Computed values

Sn2GePb5 in Cmm2, orthorhombic by LDA → wavenumber of the lowest-lying optical phonon at the Brillouin zone centre (negative if imaginary) 15.06 1/cm